anatase (titanium dioxide)
functional: B3LYP
remark: the highest polar mode's
frequency of the q = 0 transverse optical mode: 411 cm⁻¹

rock-salt strontium selenide (space group Fm-3m, no. 225)
functional: rev-vdW-DF2
frequency of the q = 0 transverse optical mode: 137 cm⁻¹
measured: zone-centre TO phonon 141 cm⁻¹

huebnerite manganese tungstate
functional: PBE+D3
remark: D3 may have made this false; the highest polar mode's
frequency of the q = 0 transverse optical mode: 782 cm⁻¹

rock-salt KBr (space group Fm-3m)
functional: PET-OMat, harmonic, on a structure that the potential relaxed and DFT didn't
frequency of the q = 0 transverse optical mode: 99.6 cm⁻¹
measured: zone-centre TO phonon 113 cm⁻¹ (rock-salt, single crystal, from assignment of second-order Raman spectra)

zinc-blende InP (space group F-43m)
functional: DFT-HSE06
frequency of the q = 0 transverse optical mode: 300 cm⁻¹
measured: zone-centre TO phonon 307 cm⁻¹ (ZnS structure, infrared reflectivity oscillator fit)

rock-salt ytterbium monosulfide (space group Fm-3m, no. 225)
functional: PBE0
frequency of the q = 0 transverse optical mode: 185 cm⁻¹
measured: zone-centre TO phonon 199 cm⁻¹ (IR)

cubic boron arsenide
functional: DFT-HSE06
frequency of the q = 0 transverse optical mode: 718 cm⁻¹
measured: zone-centre TO phonon 704 cm⁻¹ (zincblende, 11B-dominated mode in natural-isotope BAs, no LO-TO splitting observed, Raman spectroscopy)

γ-CuBr (space group F-43m)
functional: DFT-r2SCAN
remark: from a repeat of the vibrations alone
frequency of the q = 0 transverse optical mode: 131 cm⁻¹
measured: zone-centre TO phonon 121 cm⁻¹ (zinc blende, 190 K, Raman)

zinc-blende aluminum phosphide
functional: AM05
frequency of the q = 0 transverse optical mode: 433 cm⁻¹
measured: zone-centre TO phonon 54.62 meV (zincblende, 300 K)

CsCl-type cesium iodide
functional: PBE0
frequency of the q = 0 transverse optical mode: 49.0 cm⁻¹
measured: zone-centre TO phonon 63.7 cm⁻¹ (table mostly at 300 K)

cubic BaZrO3 (space group Pm-3m)
functional: rev-vdW-DF2
remark: the highest polar mode's
frequency of the q = 0 transverse optical mode: 500 cm⁻¹

C (carbon) (space group Fd-3m, no. 227)
functional: vdW-DF2
frequency of the q = 0 transverse optical mode: 1259 cm⁻¹
longitudinal optical phonon frequency at the Γ point: 1259 cm⁻¹
measured: zone-centre TO phonon 39.9 THz (diamond, Raman spectroscopy), zone-centre LO phonon 1332 cm⁻¹ (diamond)